crystal  symmetry  functional  result
MnRhSn  P63/mmc  r2SCAN  bandwidth of hyperbolic dispersion 0.00 eV; average interband ε₂ between 800 and 2500 nm 13
C16H12N2S2  P21/m  r2SCAN+rVV10  energy separation between the two highest valence bands 0.00 eV